wurtzite GaN [P63mc], F on N's site next to P on N's site, charge +2
functional: r2SCAN
Ga Bader charge (one atom, 1.5 Å from the defect center): 1.41 e
Ga Bader charge (one atom, 2.4 Å from the defect center): 1.47 e
2-atom average of the Ga net atomic charge (Bader) at 2.7 Å from the defect center: 1.62 e
2-atom average of the Ga net atomic charge (Bader) at 3.4 Å from the defect center: 1.46 e
2-atom average of the N net atomic charge (Bader) at 3.5 Å from the defect center: -1.60 e
Ga Bader charge (one atom, 3.6 Å from the defect center): 1.63 e

a-InGaZnO$_{4}$ (6.9 OH/nm²), surface Ga atom (bonded to 4 O, and to O of the adsorbate; 2.6 Å below the adsorbate-free surface's top heavy atom) beside intact adsorbed EtOH, coverage = 0.86/nm2
functional: r2SCAN on r2SCAN+rVV10 geometries
remark: one small patch, and a learned potential made the glass; the surface is metastable, as it has a lower form
Ga Bader charge (ground state): 1.95 e
Bader charge of Ga with the core hole (hole charge included): 2.34 e

bare β-Ga2O3(010), surface Ga atom (bonded to 4 O; 0.4 Å below the surface's top heavy atom; one of 4 alike)
functional: r2SCAN on r2SCAN+rVV10 geometries
remark: the surface is metastable, as it has a lower form
Ga Bader charge (ground state): 1.87 e
Bader charge of Ga with the core hole (hole charge included): 2.24 e

gallium monoarsenide, Va$_\text{As}$-C$_\text{As}$ associate, charge +2, atom: Ga with 1 C at 1.98 Å and 2 As at 2.46 Å, 2.0 Å from the defect
functional: r2SCAN
net Bader charge on Ga in the ground state: 0.80 e
Δq$_{Bader}$(Ga) relative to the pristine bulk: 0.13 e